[revTPSS] Ag5CuSn2 (space group Pmm2), -1% biaxial strain in the (100) plane: density of states within about 0.2 eV of the Fermi level = 0.249 states/eV per atom
[DFT (LDA)] CdS2Zn (space group P3m1), constrained to the CdZnSe2 lattice: theoretical band gap = 0.8 eV
[PBE+D3(BJ)] AuClILi (space group Pmm2): formation energy = -0.8 eV/atom
[DFT-HSE06] ZrO2 (space group P42/mnm), on the lattice of TiO2: theoretical band gap = 5.6 eV; vs lab value: unstrained ZrO2 (phase not stated): band gap = 5.83 eV